DFT results

r2SCAN+rVV10 gives Ba3O2 (space group I41md, No. 109) a ρ_calc of 4.05 g/cm3, a formation energy ΔEcp relative to the most competing phases of 85 meV atom⁻¹, a cohesion energy of 4.65 eV per atom and a N(EF) of 0.18 per eV per atom.